Calculated properties

KLiCrO4 (I-4), +2% biaxial strain in the (001) plane by DFT-PBEsol (remark: doubtful) => harmonic average of the effective mass of holes over crystal directions 6.426 m0
Ag4Mg5Tl (No. 123), +3% (001) biaxial strain by DFT-PBEsol (remark: doubtful) => E_strain 7.771 meV per atom